With r2SCAN+rVV10, we obtain for a freestanding (011)-oriented ZrO₂ thin film 8 cation layers thick, cut from the ferroelectric orthorhombic Pca2_1 phase (polar c axis, +1.5% in-plane biaxial strain, 1 OH⁻ on the P+ face and 1 H⁺ on the P− face per 39 Å²) (remark: not checked against measurements) a mean bond length in cation layer 7 (counted from the polarization's positive face) of 2.162 Å and a mean bond length in cation layer 8 (counted from the polarization's positive face) of 2.099 Å.
Calculations on an m-Hf₀.₅Zr₀.₅O₂ (-101) slab in vacuum (P21/c, 16 cation layers) (alternating Hf and Zr planes, bare surfaces) with r2SCAN+rVV10 (remark: not checked against measurements) yield a mean bond length in cation layer 7 (counted from the surface, mean of both faces) of 2.135 Å and a mean bond length in cation layer 8 (counted from the surface, mean of both faces) of 2.135 Å.
With r2SCAN+rVV10, we obtain for a free-standing (011) film of 8 cation layers cut from polar orthorhombic (Pca21) HfO2 (polar axis c, with 1 × (O replaced by N on the positive face and O replaced by F on the negative face) per 37 Å² cell) (remark: not checked against measurements) a mean bond length in cation layer 7 (counted from the polarization's positive face) of 2.133 Å and a mean bond length in cation layer 8 (counted from the polarization's positive face) of 2.073 Å.